compound	system	functional	remark	quadrupole coupling C_Q of ¹⁷O [MHz]	field-gradient asymmetry η
a-InGaZnO4 (cooling rate 270 K/ps)	O atom (bonded to 1 In, 1 Ga and 1 Zn at 1.80 to 2.13 Å), defect-free, quenched sample 2	DFT-r2SCAN	such values missed their lab check; a learned potential made the glass	5.51	0.58